| Compound | Case | Method | Remark | Infrared intensity per cell for polarization perpendicular to the surface [km/mol] |
|---|---|---|---|---|
| α-cristobalite SiO2(101) with a single-silanol density of 4.9 nm⁻² | band of the Si-O stretch of OH bonded to Hf and Si (mixed with the motion of the slab's own bonds; one mode per cell) at the reacting site after the step O-HfCl3* + H2S → O-HfCl2(SH)* + HCl (earlier: HfCl4 binds at O-H and loses Cl as HCl), simulation cell of 1.6 nm² | rev-vdW-DF2 | not checked against measurements; the product may have lower forms | 52 |
| Si(111), with one H on each top Si atom | band of the symmetric C-H stretch of CH3 bonded to C (3 modes per cell) at the reacting site after the step Si-H* + Hf(NEtMe)4 → Si-Hf(NEtMe)3* + HNEtMe, 1.2 nm² cell | PBEsol | not checked against measurements; the product may have lower forms | 0.5 |